DFT results

Q: What does transition-state theory on optB88-vdW//r²SCAN+rVV10 give for tricarbonyl(trimethylenemethane)ruthenium adsorbed on a full inhibitor layer of (dimethylamino)trimethylsilane (bound by SiMe3(NMe2) + H* → SiC3H9* + C2H7N; 3.1 per nm²), less one molecule per cell, on (-111) facet of monoclinic HfO2 bearing 2.3 terminal and 2.3 bridging hydroxyl (OH) groups per square nanometer (1.31 nm² supercell, gas pressure 10 Pa) (remark: not checked against measurements; the reference layer relaxed to a lower form; with estimated vibrations)?
A: The log10(equilibrium coverage) of the molecularly adsorbed species at 250 °C, as a fraction of sites and with reactions neglected is -9.0.

Task: estimate the transition-state theory on rev-vdW-DF2//r²SCAN+rVV10 result for triisobutylaluminium adsorbed on a full inhibitor layer of aniline (bound by aniline → C6H6N* + ½ H2; 2.7 per nm²) on bare W(110) (1.48 nm² cell, gas at 10 Pa) (remark: not checked against measurements; with estimated vibrations).
Answer: log10(equilibrium coverage) of the molecularly adsorbed species at 250 °C, as a fraction of sites and with reactions neglected -4.2

Task: estimate the transition-state theory on r²SCAN+rVV10 result for (1,3-cyclohexadiene)(p-cymene)ruthenium adsorbed on a full inhibitor layer of acetic acid (bound by AcOH → C2H3O2* + ½ H2; 5.6 per nm²) on bare TiN(100) surface (1.78 nm² supercell, gas pressure 10 Pa) (remark: not checked against measurements; with estimated vibrations).
Answer: log10(equilibrium coverage) of the molecularly adsorbed species at 250 °C, as a fraction of sites and with reactions neglected -9.4

Task: estimate the transition-state theory on rev-vdW-DF2//r²SCAN+rVV10 result for GaCl3 adsorbed on a full inhibitor layer of (dimethylamino)trimethylsilane (bound by SiMe3(NMe2) + H* → SiC3H9* + C2H7N; 2.8 per nm²), less one molecule per cell, on a-SiO2 with an OH site density of 4.1 sites/nm² (1.45 nm² supercell, gas pressure 10 Pa) (remark: not checked against measurements; one patch of a glass that a learned potential made; the slab has a lower form; with estimated vibrations).
Answer: log10(equilibrium coverage) of the molecularly adsorbed species at 250 °C, as a fraction of sites and with reactions neglected -5.1

Q: What does transition-state theory on r²SCAN+rVV10 give for bis(cyclopentadienyl)dimethylhafnium adsorbed on a full inhibitor layer of acetic acid (bound by AcOH → C2H3O2* + ½ H2; 6.7 per nm²) on bare Cu(111) (1.48 nm² cell, gas at 10 Pa) (remark: not checked against measurements; with estimated vibrations)?
A: The log10(equilibrium coverage) of the molecularly adsorbed species at 250 °C, as a fraction of sites and with reactions neglected is -10.3.

Q: What does transition-state theory on rev-vdW-DF2//r²SCAN+rVV10 give for MoO2Cl2 adsorbed on a full inhibitor layer of aniline (bound by aniline → C6H6N* + ½ H2; 3.3 per nm²), less one molecule per cell, on pristine Ru(10-10) (0.92 nm² supercell, gas pressure 10 Pa) (remark: not checked against measurements; its electronic state is in doubt; r2SCAN+rVV10's magnetism here may be an artefact; with estimated vibrations)?
A: The log10(equilibrium coverage) of the molecularly adsorbed species at 400 °C, as a fraction of sites and with reactions neglected is 0.0.